When the point defect Cu_Pt in Ru5Pt4 [I4/mmm] (1 in 12) is calculated with PBEsol, the DOS within ~0.4 eV of EF is 0.987 states/eV per atom.
When MgNi2P2 [I4/mmm] is calculated with LDA, the DOS within ~0.4 eV of EF is 0.431 states/eV per atom.
When the neutral point defect V_F (site 1 of 2) in Ba2AuTe2F2 [P-4m2] (28-atom cell) is calculated with r²SCAN+SOC, the DOS within ~0.4 eV of EF is 0.392 states/eV per atom.
When LaIrIn4 [Pmma] is calculated with PBEsol, the DOS within ~0.4 eV of EF is 0.411 states/eV per atom, the arithmetic mean of the Voigt and Reuss shear moduli is 40.71 GPa, the VRH Young's modulus is 105.7 GPa, the νH is 0.297, the isotropic aggregate VP is 3.852 km/s and the transverse sound velocity vt of the polycrystalline aggregate is 2.068 km/s.